r2SCAN+D3(BJ) predicts that trigonal Pb2CdI6 [P-31m] has a mean atomic volume of 41.0 Å³/atom.

rev-vdW-DF2 gives hexagonal WTe2 [P-6m2] a mean atomic volume of 27.4 Å³/atom.